DFT results

crystal	symmetry	system	functional	remark	result	measured
trigonal Mg2ZnSb2	No. 156	-	r2SCAN meta-GGA	-	lattice constant a 4.436 Å; c-axis length 7.252 Å	-
tetragonal CdSn3Te4	No. 123	-	r2SCAN+SOC	-	calculated energy band gap 0.00 eV	CdSn3Te4 (rock salt, Fm-3m): optical gap = 0.8 eV (film, direct, optical transmittance)
tetragonal Ta4Ir5Zn	No. 123	-	HSE06 hybrid DFT	doubtful: it includes the strain energy of another functional's geometry	heat of formation -0.66 eV atom⁻¹	-
trigonal H6Cu3ZnO6Cl2	No. 164	neutral Zn-on-Cu antisite defect, supercell size: 36 atoms	GW (G₀W₀@r2SCAN)	-	calculated E_gap (HOMO-LUMO) 3.654 eV	-
monoclinic In3Al2P5	No. 12	-	r2SCAN meta-GGA	-	volume 18.9 Å^3/atom	-
rhombohedral NbMo6 (0001)	No. 166	12.7 Å slab	TASK	-	work function 3.49 eV	-
tetragonal La2MnRh3Sb4	No. 115	neutral Sb vacancy (site 3 of 3), 30-atom supercell, referenced to the pure elements	r2SCAN meta-GGA	-	formation enthalpy 3.08 eV	-
triclinic Ti5Mo	No. 2	-	HSE06 hybrid DFT	-	calculated energy band gap 0.00 eV	-
triclinic InCuGa2O4	No. 2	Br on the O site (site 2 of 4), on 1 of 16 sublattice sites	HSE06 hybrid DFT	-	DOS near E_F (about ±0.4 eV) 0.070 states/eV per atom	-
monoclinic In8Te2Se3S3	No. 8	isolated sheet, 2 ML	r2SCAN+D3(BJ)-ATM	-	hole eff. mass (directional harmonic avg.) 0.323 mₑ	-
orthorhombic CoVO4	No. 63	-	SevenNet-0 (machine-learned potential)	-	volume 11.2 Å^3/atom	-
monoclinic Pd5Te (010)	No. 12	4.0 Å slab	r2SCAN meta-GGA	-	E_surf 1.44 J m-2	-
Sn2HgBi2	P-1	-	DFT (PBEsol)	-	lattice constant a 4.621 Å; unit cell dimension b 5.317 Å; c-axis length 6.586 Å; mass density 10.06 g/cm³; ⟨d_NN⟩ 3.068 Å; shortest interatomic distance 3.065 Å	-
cubic BaSrCaFeO6	No. 216	neutral interstitial H, supercell size: 30 atoms	DFT (PBEsol)	-	DOS near E_F (about ±0.4 eV) 0.446 states/eV per atom; spin polarisation near the Fermi level -26.05 %; total magnetic moment per cell 11 μB; largest on-site spin moment 2.213 μB	-
orthorhombic WMoRh2	No. 25	neutral W-on-Rh antisite defect (site 2 of 2), supercell size: 32 atoms	WC	-	DOS near E_F (about ±0.4 eV) 0.814 states/eV per atom	-
cubic AgSnBi	No. 216	neutral Sn self-interstitial, 24-atom supercell, referenced to the pure elements	DFT (PBEsol)	-	formation enthalpy 1.09 eV	-